compound  symmetry  method  remark  mean density of states in a window of roughly ±0.4 eV centred on E_F [states/eV per atom]  near-E_F spin polarization [%]  largest single-site spin moment (m_max) [μ_B]
Ag₂Co₂AlGaO₆  Pmm2  DFT-r2SCAN  not the ground state  0.062  -63.07  2.467